Calculated properties

formula; case; method; result
Bi2SbAsSe3Te3; sheet; HSEsol; calculated band gap 1.08 eV
Ge2S5Sc2; 2D sheet; LAK; "calculated widest gap near the Fermi level 1.556 eV; calculated gap between filled and empty levels 1.556 eV"